Simulation summary

| compound | space group | case | theory | remark | result |
|---|---|---|---|---|---|
| Ni3Fe | Fm-3m | - | PBE | doubtful | mean density of states in a window of roughly ±0.2 eV centred on E_F 0.992 states/eV per atom; near-E_F spin polarization -60.31 % |
| NbAsP | Cm | -2.25% uniaxial strain along [010] | SevenNet-0 (machine-learned potential) | - | strain energy E_s 2.030 meV atom⁻¹; tension-positive uniaxial stress -1.627 GPa |
| ordered In0.75Al0.25Sb | Pmm2, #25 | (100) in-plane biaxial strain of +1.5% | PBEsol | - | distance from indium to the furthest atom in its first coordination sphere 2.845 Å; lattice strain perpendicular to the (100) planes -0.971 % |
| Pb2HfSnO6 | Pmm2, #25 | biaxially strained by +3.6% in the (001) plane, cell otherwise fixed | PBEsol | - | theoretical minimum vertical band gap 1.856 eV |